DFT results

CsKSb2SSe3 (P1), -0.75% biaxial strain in the (001) plane by HSE => calculated band gap 2.27 eV